cubic GeSe by rev-vdW-DF2 -> E$_{f}$ -0.25 eV per atom; vs experiment: GeSe (Pnma): formation enthalpy = -50.3 kJ/mol, or -0.26066 eV/atom (298.15 K)
Cu$_{6}$InSn in P4/mmm, tetragonal by PBEsol -> E$_{f}$ 0.05 eV per atom
ZrSn3S8 in R-3m by PBEsol (remark: doubtful: it includes the strain energy of another functional's geometry) -> E$_{f}$ -0.65 eV per atom
S$_{5}$Ta$_{2}$ in I4/mmm, tetragonal by MACE-MPA-0 (machine-learned potential) -> E$_{f}$ -0.51 eV per atom